First-principles data

Calculations on the reaction O-SiHMe2* + NH3 → O-SiMe2(NH2)* + H2 (co-reactant's ligand exchange; following O-H* + SiH2Me2 → O-SiHMe2* + H2; the grafted Si is bonded to one O of the surface) on α-cristobalite SiO2(101) surface with 4.9 single silanol groups/nm² (lateral cell size 1.63 nm²) with RPBE//r2SCAN+rVV10 (remark: not checked against measurements) yield an initial-state adsorption energy ΔE_ads (negative if energetically favourable) of -0.34 eV, a final-state energy with the by-product desorbed, referenced to the isolated reactants of -0.61 eV, an E(adsorbed products before desorption) − E(separated reactants) of -0.60 eV and an energy change on desorption of the product molecule (adsorbed → gas) of 0.00 eV.